Calculated properties

| Compound | Space group | System | Theory | Result |
|---|---|---|---|---|
| Sc2InGaO6 | P-3m1 | - | MACE-MPA-0+D3(BJ) (machine-learned potential) | lowest optical phonon frequency at Γ (imaginary shown as negative) 46.33 cm⁻¹ |
| Sr2TiMoS6 | I4/m | - | MACE-MPA-0 (machine-learned potential) | lowest optical phonon frequency at Γ (imaginary shown as negative) -166.6 cm⁻¹ |
| PbSi5C2Ge4 | Pm | - | PET-MAD-S 1.6 (machine-learned potential) | lowest optical phonon frequency at Γ (imaginary shown as negative) 31.52 cm⁻¹ |
| HfTiO4 | P-4m2 | - | optB88-vdW | lowest optical phonon frequency at Γ (imaginary shown as negative) -133.4 cm⁻¹ |
| δ-WC | - | -2% biaxial strain in the (0001) plane | DFT (PBE) | lowest optical phonon frequency at Γ (imaginary shown as negative) 583.0 cm⁻¹ |
| tetragonal SiS2 | I-42d | - | PET-OMat-S (machine-learned potential) | lowest optical phonon frequency at Γ (imaginary shown as negative) 107.6 cm⁻¹ |
| Ba3BPO3 | P63/mmc | - | DFT (PBEsol) | lowest optical phonon frequency at Γ (imaginary shown as negative) 47.15 cm⁻¹; average high-frequency dielectric constant 5.261; long-wavelength refractive index n_∞ averaged over polarisation directions 2.294 |
| ordered Ba0.5Sr0.5Al4 | C2/m | - | PET-OMAD-S (machine-learned potential) | lowest optical phonon frequency at Γ (imaginary shown as negative) 67.28 cm⁻¹ |